HfNb₂Pt (P4₂/mmc, tetragonal)
functional: PET-OMat-S (machine-learned potential)
formation enthalpy: -0.45 eV atom⁻¹

Pb₂HfSnO₆ (Imm2, orthorhombic)
functional: PBEsol
formation enthalpy: -1.94 eV atom⁻¹

TaTiSi₂C₄ (P3m1, trigonal)
functional: HSE06
formation enthalpy: -0.13 eV atom⁻¹

In₂Al₂PN₃ (P3m1, trigonal)
functional: SCAN
remark: doubtful: it includes the strain energy of another functional's geometry
formation enthalpy: -0.47 eV atom⁻¹